Crystal; Space group; Case; Theory; Remark; Result
orthorhombic ordered Pt2Si0.5Ge0.5; Pmn2_1; -; LAK; doubtful: it includes the strain energy of another functional's geometry; formation energy -0.48 eV/atom
rhombohedral ordered MgS0.25Te0.75; R3m; -; LDA; -; hole mass (harmonic mean over directions) 0.465 m_e
rhombohedral InO2Sb; R-3m; -; HSE06; -; formation energy -1.14 eV/atom
orthorhombic BaO6PbZr2; Amm2; lattice parameters set to BaPbTi2O6 values; revTPSS; -; hole mass (harmonic mean over directions) 0.642 m_e
tetragonal K2LaNb5O15; P4/mbm; (001) biaxial strain, ε_∥ = -3.6%, ε_⊥ = 0; PBEsol; -; "lowest optical phonon at the zone centre (negative if imaginary) -197.5 cm⁻¹; mean electronic relative permittivity 5.989; long-wavelength refractive index (mean over directions) 2.447; birefringence (extraordinary less ordinary index) 0.094"
Sr2Ti2Sb2OF2; I4/mmm; -1% biaxial strain in the (001) plane; BLYP; -; density of states within about 0.2 eV of the Fermi level 0.420 states/eV per atom
rhombohedral LaNiO2; R-3m; lattice parameters set to GdNiO2 values; PBEsol; doubtful; "density of states within about 0.2 eV of the Fermi level 1.163 states/eV per atom; spin polarisation near the Fermi level -100 %"
trigonal ClH2I3LuSc; P3m1; -; rVV10; -; lowest optical phonon at the zone centre (negative if imaginary) 10.76 cm⁻¹
tetragonal Fe2Ni3PtV2; I4mm; lattice parameters set to Mn2Fe2PtNi3 values; PET-OMat-S (machine-learned potential); -; "shear modulus (Hill average) 73.12 GPa; Young's modulus (Hill average) 194.0 GPa; elastic constant C11 234.3 GPa; elastic constant C12 126.6 GPa; elastic constant C13 180.6 GPa; elastic constant C33 292.8 GPa"
monoclinic O7PbTi3; P2_1/m; ε_[010] = +1.5%, uniaxial; r2SCAN; -; "longest distance from Ti to its first shell of neighbours 2.278 Å; mean transverse strain -0.542 %"
AuSbSn; R-3m; -; r2SCAN; doubtful: it relaxed to a cell whose proportions differ from the given one's by over 8%; "reflectance at 589 nm 63.48 %; refractive index at 589 nm 3.200; extinction coefficient at 589 nm 4.173; refractive index at 193 nm 0.800; extinction coefficient at 193 nm 2.027"
monoclinic BiO6SbSr2; C2/m; -; LDA; -; electron effective mass 0.45 m_e
β-plumbous oxide; Pbcm; P = 1 GPa; HSE06+D3; -; electron effective mass 0.33 m_e
NiAs-type AlAs; P63/mmc; +2% uniaxial strain along [0001], other dimensions held; MACE-MPA-0 (machine-learned potential); -; "energy relative to the unstrained cell 3.350 meV/atom; uniaxial stress, positive in tension 2.854 GPa"
Ge4SiC; P3m1; -2% biaxial strain in the (0001) plane; PET-MAD-S 1.6 (machine-learned potential); -; volume 17.8 Å³/atom
orthorhombic Co5Ga3; Cmmm; -; PET-OMat-S (machine-learned potential); without LO-TO splitting; highest zone-center phonon 280 cm-1